Calculated properties

the reaction O2* → 2 O* on Rh(211) precovered with 2.8 CH2CHCH2 per nm², 1.07 nm² cell
functional: harmonic transition-state theory on RPBE//rev-vdW-DF2
log10 of the rate constant of the forward reaction in s⁻¹ at 200 °C: 10.6
log10 of the rate constant of the forward reaction in s⁻¹ at 300 °C: 11.1
log10 of the rate constant of the forward reaction in s⁻¹ at 400 °C: 11.4

α-cristobalite SiO2(101) with 4.9 single silanols per nm², after adding 2.5 HCl per nm², one impact of a neutral 25 eV Ar atom, incident along the normal, on a line that passes 1.64 Å from O 0.3 Å below the top and 1.97 Å from H at the top, slab at 0 K
functional: r²SCAN+rVV10 on r²SCAN geometries
remark: not checked against measurements; a longer run might end differently; one trajectory, not a mean
E(relaxed slab) + E(departed species at rest) − E(initial slab) − E(free projectile): 1.26 eV

Pb_1 on clean GaN(10-10)
functional: r²SCAN+rVV10
remark: this method missed its lab check on barriers; the program warned about an electronic state; assumes that the spin changes freely along the path
hopping diffusion barrier along the second easiest direction: 1.150 eV

reaction SiN(CH3)2* → N(CH3)2* + Si* on Ru/Si-terminated CsCl-type RuSi(110) precovered with 14.4 Si per nm², supercell area of 0.97 nm²
functional: rev-vdW-DF2
remark: not checked against measurements; the surface itself rearranges; an adsorbed state may be short-lived
ΔrE for separately adsorbed species: 0.02 eV

SiOCN (amorphous, 11 at% H, model formula Si₄₀O₄₀N₁₈C₁₀H₁₄), reaction Si-C + HCl → Si-Cl + H-C of one molecule with one Si-C bond, at one 2.02 Å bond picked as typical, with the attacked Si bonded to 2 O and 2 C, and the leaving C to 4 Si at angles of 100°, 110° and 122° to the bond, with the molecule beside it, before it reacts
functional: r²SCAN+rVV10
remark: the glass is a bond-switching model
net charge on the attacked Si by Bader partitioning: 2.96 e
net Bader charge on the departing C: -2.73 e
Bader charge q of the Cl from the incoming molecule: -0.53 e
AIM charge on the hydrogen atom being transferred: 0.48 e

abstraction reaction In(CH₃)₃ + Br → In(CH₂)(CH₃)₂ + HBr in the gas phase
functional: PW6B95-D3(BJ) on a saddle from the learned potential OrbMol-v2
remark: not checked against measurements; DFT didn't confirm this saddle
electronic energy of the doublet transition state relative to the separated reactants: 18.5 kJ mol⁻¹

zinc blende CdTe in No. 216, scandium substitutional on cadmium, charge +1, atom: Te with 1 Sc at 2.81 Å and 3 Cd at 2.90 Å, 2.8 Å from the defect
functional: r2SCAN meta-GGA
net Bader charge on Te in the ground state: -0.81 e
Te Bader charge variation ΔQ with respect to the perfect lattice: -0.21 e

O diffusion along the Σ17 (530)[001] symmetric tilt grain boundary in bcc Mo
functional: DFT (PBEsol)
remark: the same calculation in r2SCAN missed its lab check
excess energy of O on a substitutional site over the most favorable O configuration there: 0.98 eV
interstitial oxygen energy relative to the most stable oxygen state there: 0.00 eV